DFT results

Crystal	Symmetry	System	Method	Result
FeYSi(100) surface	P4/nmm, No. 129	thickness t = 8.0 Å	PBEsol+DMFT	long-time d-shell moment in the paramagnet (maximum over sites) 0.888 μB; max. instantaneous d moment 1.867 μB; quasiparticle mass enhancement 1.669
TiCrAlC	P-6m2	-	PBEsol+DMFT	long-time d-shell moment in the paramagnet (maximum over sites) 0.447 μB; max. instantaneous d moment 1.987 μB; quasiparticle mass enhancement 1.282
Pd9RhFe2	P4/mmm, No. 123	-	PBEsol+DMFT	long-time d-shell moment in the paramagnet (maximum over sites) 3.020 μB; max. instantaneous d moment 3.123 μB
CrTi3N4	Pmmm, No. 47	neutral vacancy on the Cr sublattice (V_{Cr}), 32 atoms/cell	PBEsol+DMFT	long-time d-shell moment in the paramagnet (maximum over sites) 1.784 μB; max. instantaneous d moment 2.388 μB